We ran r²SCAN ΔSCF on a Zr atom (bonded to 4 O at 2.08 to 2.23 Å, 1 H at 2.17 Å and 1 Ti at 3.06 Å; bonded to the added H; 2.8 Å into the orthorhombic Hf0.5Zr0.5O2 from the electrode's outer plane that the polarization points towards) at interstitial H (1.8 Å into the orthorhombic Hf0.5Zr0.5O2 from the electrode's outer plane that the polarization points towards) in a stack of TiN(111)/orthorhombic Hf0.5Zr0.5O2/TiN(111) stack (remark: atoms' shifts narrowly missed their lab check; one small model of the interface; the stack's own moments are left out; a final state screened by an electron from the metal, up to 1 eV under the poorly screened one; the oxide's binding energies are probably too high) and found that its E_B^F(Zr 3d, solid) − E_B^V(Zr 3d, ZrF4 gas) is -10.08 eV.